First-principles data

Q: What does HSE give for Na2RaCoV2O8 (space group P-3)?
A: The largest magnitude of the magnetisation integrated over one Co-centred atomic sphere is 2.64 μ_B.

Q: What does r2SCAN shifted to the HSE06 gap give for trigonal FeMg2SrH8 (space group P-3m1)?
A: The long-wavelength limit of the optical refractive index n_∞ is 1.94, the electronic dielectric constant is 3.76, the refractive index n (λ = 589 nm) is 1.98, the Δn(λ → ∞) is 0.022, the Δn(589 nm) is 0.022 and the Abbe number is 31.

Q: What does HSE give for monoclinic VMg3Cs2F12 (space group C2/m)?
A: The calculated E_g (direct) is 3.43 eV.

Q: What does r²SCAN give for tetragonal ZnAgLaSr (space group P4mm)?
A: The occupation n_5d per La atom is 2.7, the lanthanum 5d band centre (filled states only, Fermi level at zero) is -1.63 eV, the occupation n_4f per La atom is 0.2, the lanthanum 4f band centre (filled states only, Fermi level at zero) is -1.20 eV, the occupation n_4d per Ag atom is 9.8 and the silver 4d band centre (filled states only, Fermi level at zero) is -4.97 eV.